Calculated properties

When a Ti interstitial defect in 4H-silicon carbide (4H polytype, charge +3, spin 1/2, about Cs symmetry, nucleus: Si with 4 C at 1.77 to 2.04 Å and 1 Ti at 2.31 Å, 2.31 Å from the atom with the most spin, mean of 2 alike) is calculated with PBEsol on HSE06 geometries (remark: a mean over unlike nuclei or directions), the Voronoi spin population of the atom is 0.017 electrons. When a Mn interstitial defect in diamond cubic silicon (charge +1, spin 2, about C3v symmetry, nucleus: Si with 4 Si at 2.34 to 2.41 Å and 1 Mn at 2.47 Å, 2.47 Å from the atom with the most spin, mean of 3 alike) is calculated with DD-PBE0 on HSE06 geometries, the Voronoi spin population of the atom is 0.061 electrons. When interstitial H next to interstitial H in beta-Si3N4 [P63/m] (charge -1, spin 1/2, about Cs symmetry, nucleus: Si with 4 N at 1.71 to 1.73 Å, 3.13 Å from the atom with the most spin, mean of 2 alike) is calculated with PBEsol on HSE06 geometries (remark: this charge is never the stable one), the Voronoi spin population of the atom is 0.025 electrons. We ran HSE06 hybrid DFT on Sn on Si's site next to a vacancy of O in alpha-quartz SiO2 [P3221] (charge +1, spin 1/2, about C1 symmetry, nucleus: Si with 4 O at 1.58 to 1.81 Å, part of the defect, 4.13 Å from the atom with the most spin) (remark: this charge is never the stable one) and found that its Voronoi spin population of the atom is 0.001 electrons. When a vacancy–N defect pair (V_O–N_O) in m-hafnia (charge 0, spin 1/2, on the O site with 4 Hf at a mean 2.20 Å and the O site with 3 Hf at a mean 2.08 Å, about C1 symmetry, nucleus: Hf with 5 O at 2.05 to 2.25 Å and 1 N at 2.08 Å, 3.44 Å from the atom with the most spin) is calculated with r2SCAN on HSE06 geometries, the Voronoi spin population of the atom is 0.168 electrons. When Cu substituting for Hf in ordered Hf0.5Zr0.5O2 [Pc] (polar orthorhombic phase, Hf and Zr in alternate (001) planes, charge -2, spin 1/2, about C1 symmetry, nucleus: O with 2 Zr at 1.95 to 2.05 Å and 1 Cu at 2.21 Å, 2.21 Å from the atom with the most spin) is calculated with r2SCAN on HSE06 geometries, the Voronoi spin population of the atom is -0.003 electrons.